compound  symmetry  functional  modulus of elasticity in shear [GPa]  modulus of elasticity in tension [GPa]
CaNpO4  #65  r2SCAN+U  45  119
HfSn4Ta3S8  #194  r2SCAN+rVV10  31  81